Calculated properties

crystal & system & theory & remark & result \\
\hline
acidic Si–O hydrolysis (cluster: Si(OH)3-OSi(OH)3, model for: SiO2, etchant: aq. H3O⁺) & 6 extra explicit H2O, [etchant] = 1 M, associative pathway & ωB97M-V/SMD//B3LYP-D4 & this method missed its lab check; a lower path may exist; probably too high, as the hydronium must stay beside the bond & Gibbs free energy barrier at 25 °C (largest rise from the reactants or any preceding minimum) 75.9 kJ/mol; lg(k/s⁻¹) per bond from Eyring theory at 25 °C and c(etchant) = 1 mol/L -0.5; common logarithm of the per-bond second-order rate constant k2 in L mol⁻¹ s⁻¹ (Eyring theory, 25 °C, infinite dilution) -0.5 \\
the aqueous oxidation of the Si-Si bond of SiF3-SiH3 (a cluster model of silicon) by H2O2 with HF & 3 further explicit waters, etchant at 1 mol/L, its parts already together, multistep oxidation & ωB97M-V/C-PCM//B3LYP-D4 & this method missed its lab check & Gibbs free energy barrier at 25 °C (largest rise from the reactants or any preceding minimum) 76.3 kJ/mol; lg(k/s⁻¹) per bond from Eyring theory at 25 °C and c(preassociated etchant) = 1 mol/L -0.6 \\